Computed values

calcium iridium germanide Ca$_3$Ir$_3$Ge$_8$ [C2/m] | DFT-r2SCAN | states at the Fermi level per eV per atom of its element (Ca 3d): 0.16 | states at the Fermi level per eV per atom of its element (Ir 5d): 0.31 | states at the Fermi level per eV per atom of its element (Ge 4s): 0.056 | states at the Fermi level per eV per atom of its element (Ge 4p): 0.22
SrPt2GaSi [P4/nmm] | DFT-r2SCAN | states at the Fermi level per eV per atom of its element (Sr 4d): 0.53 | states at the Fermi level per eV per atom of its element (Pt 5d): 0.40 | states at the Fermi level per eV per atom of its element (Ga 4s): 0.074 | states at the Fermi level per eV per atom of its element (Ga 4p): 0.54 | states at the Fermi level per eV per atom of its element (Si 3p): 0.49
Rh$_3$Pt$_5$ intermetallic [P4/mmm] | DFT-r2SCAN | states at the Fermi level per eV per atom of its element (Rh 4d): 1.49 | states at the Fermi level per eV per atom of its element (Pt 5d): 1.00
Y$_{11}$Ag$_4$In$_9$ intermetallic [Cmmm] | DFT-r2SCAN | states at the Fermi level per eV per atom of its element (Y 4d): 0.87 | states at the Fermi level per eV per atom of its element (Ag 4d): 0.062 | states at the Fermi level per eV per atom of its element (In 5s): 0.031 | states at the Fermi level per eV per atom of its element (In 5p): 0.31
CaPd$_2$In$_2$ intermetallic [P2$_1$/m] | DFT-r2SCAN | states at the Fermi level per eV per atom of its element (Ca 3d): 0.31 | states at the Fermi level per eV per atom of its element (Pd 4d): 0.21 | states at the Fermi level per eV per atom of its element (In 5s): 0.077 | states at the Fermi level per eV per atom of its element (In 5p): 0.55
InY$_8$Sb$_3$Te$_4$ [R$\bar{3}$m] | r2SCAN+rVV10 | states at the Fermi level per eV per atom of its element (Y 4d): 0.46 | states at the Fermi level per eV per atom of its element (In 5s): 0.002 | states at the Fermi level per eV per atom of its element (In 5p): 0.31 | states at the Fermi level per eV per atom of its element (Sb 5s): 0.003 | states at the Fermi level per eV per atom of its element (Sb 5p): 0.075 | states at the Fermi level per eV per atom of its element (Te 5s): 0.003
strontium rhodium oxide Sr$_4$Rh$_3$O$_{10}$ [I4/mmm] | DFT-r2SCAN | states at the Fermi level per eV per atom of its element (Sr 4d): 0.079 | states at the Fermi level per eV per atom of its element (Rh 4d): 1.69 | states at the Fermi level per eV per atom of its element (O 2p): 0.38
yttrium rhodium germanide YRh$_4$Ge$_6$ [I$\bar{4}$2m] | DFT-r2SCAN | states at the Fermi level per eV per atom of its element (Y 4d): 0.29 | states at the Fermi level per eV per atom of its element (Rh 4d): 0.34 | states at the Fermi level per eV per atom of its element (Ge 4s): 0.031 | states at the Fermi level per eV per atom of its element (Ge 4p): 0.23
platinum germanide Pt$_2$Ge [Pnma] | DFT-r2SCAN | states at the Fermi level per eV per atom of its element (Pt 5d): 0.16 | states at the Fermi level per eV per atom of its element (Ge 4s): 0.055 | states at the Fermi level per eV per atom of its element (Ge 4p): 0.19
La3In4Si [I4/mcm] | DFT-r2SCAN | states at the Fermi level per eV per atom of its element (La 5d): 0.79 | states at the Fermi level per eV per atom of its element (La 4f): 0.11 | states at the Fermi level per eV per atom of its element (In 5s): 0.035 | states at the Fermi level per eV per atom of its element (In 5p): 0.43 | states at the Fermi level per eV per atom of its element (Si 3p): 0.90
BaAu$_3$Sn intermetallic [P4/nmm] | DFT-r2SCAN | states at the Fermi level per eV per atom of its element (Ba 5d): 0.72 | states at the Fermi level per eV per atom of its element (Au 5d): 0.058 | states at the Fermi level per eV per atom of its element (Sn 5s): 0.083 | states at the Fermi level per eV per atom of its element (Sn 5p): 0.42
Ca2PtSn3 [Cm] | DFT-r2SCAN | states at the Fermi level per eV per atom of its element (Ca 3d): 0.33 | states at the Fermi level per eV per atom of its element (Pt 5d): 0.19 | states at the Fermi level per eV per atom of its element (Sn 5s): 0.062 | states at the Fermi level per eV per atom of its element (Sn 5p): 0.40
yttrium cobalt carbide YCoC$_2$ [Cc] | DFT-r2SCAN | states at the Fermi level per eV per atom of its element (Y 4d): 0.17 | states at the Fermi level per eV per atom of its element (Co 3d): 0.40 | states at the Fermi level per eV per atom of its element (C 2p): 0.074
yttrium rhenium boride YRe$_4$B$_4$ [P4$_2$/nmc] | DFT-r2SCAN | states at the Fermi level per eV per atom of its element (Y 4d): 0.64 | states at the Fermi level per eV per atom of its element (Re 5d): 0.99 | states at the Fermi level per eV per atom of its element (B 2p): 0.15
tantalum niobium carbide Ta$_2$NbC$_3$ [Immm] | DFT-r2SCAN | states at the Fermi level per eV per atom of its element (Ta 5d): 0.38 | states at the Fermi level per eV per atom of its element (Nb 4d): 0.56 | states at the Fermi level per eV per atom of its element (C 2p): 0.14
Y2Fe2RhIr2B4 [Fmmm] | DFT-r2SCAN | states at the Fermi level per eV per atom of its element (Y 4d): 0.48 | states at the Fermi level per eV per atom of its element (Fe 3d): 1.04 | states at the Fermi level per eV per atom of its element (Rh 4d): 0.35 | states at the Fermi level per eV per atom of its element (Ir 5d): 0.35 | states at the Fermi level per eV per atom of its element (B 2p): 0.20
V$_3$MnRu$_4$ intermetallic [Pmmm] | DFT-r2SCAN | states at the Fermi level per eV per atom of its element (V 3d): 1.16 | states at the Fermi level per eV per atom of its element (Mn 3d): 0.23 | states at the Fermi level per eV per atom of its element (Ru 4d): 0.34
Sc$_6$Rh$_5$Ir intermetallic [Cmmm] | DFT-r2SCAN | states at the Fermi level per eV per atom of its element (Sc 3d): 0.17 | states at the Fermi level per eV per atom of its element (Rh 4d): 0.23 | states at the Fermi level per eV per atom of its element (Ir 5d): 0.18
BaCuSn$_2$ intermetallic [Cmcm] | DFT-r2SCAN | states at the Fermi level per eV per atom of its element (Ba 5d): 0.46 | states at the Fermi level per eV per atom of its element (Cu 3d): 0.15 | states at the Fermi level per eV per atom of its element (Sn 5s): 0.047 | states at the Fermi level per eV per atom of its element (Sn 5p): 0.48
UTc$_2$Cu intermetallic [P4/mmm] | DFT-r2SCAN | states at the Fermi level per eV per atom of its element (U 6d): 0.37 | states at the Fermi level per eV per atom of its element (U 5f): 0.99 | states at the Fermi level per eV per atom of its element (Tc 4d): 0.63 | states at the Fermi level per eV per atom of its element (Cu 3d): 0.17
hafnium nickel copper antimonide Hf$_4$NiCuSb$_2$ [Pm] | DFT-r2SCAN | states at the Fermi level per eV per atom of its element (Hf 5d): 0.91 | states at the Fermi level per eV per atom of its element (Ni 3d): 0.61 | states at the Fermi level per eV per atom of its element (Cu 3d): 0.17 | states at the Fermi level per eV per atom of its element (Sb 5s): 0.009 | states at the Fermi level per eV per atom of its element (Sb 5p): 0.085
MnPt$_4$Al$_3$ intermetallic [R$\bar{3}$m] | DFT-r2SCAN | states at the Fermi level per eV per atom of its element (Mn 3d): 0.26 | states at the Fermi level per eV per atom of its element (Pt 5d): 0.22 | states at the Fermi level per eV per atom of its element (Al 3p): 0.21
strontium palladium tin antimonide SrPd$_2$SnSb [P4/nmm] | DFT-r2SCAN | states at the Fermi level per eV per atom of its element (Sr 4d): 0.41 | states at the Fermi level per eV per atom of its element (Pd 4d): 0.30 | states at the Fermi level per eV per atom of its element (Sn 5s): 0.084 | states at the Fermi level per eV per atom of its element (Sn 5p): 0.37 | states at the Fermi level per eV per atom of its element (Sb 5s): 0.037 | states at the Fermi level per eV per atom of its element (Sb 5p): 0.63
zirconium vanadium silicide ZrVSi [I4/mmm] | DFT-r2SCAN | states at the Fermi level per eV per atom of its element (Zr 4d): 0.45 | states at the Fermi level per eV per atom of its element (V 3d): 0.64 | states at the Fermi level per eV per atom of its element (Si 3p): 0.12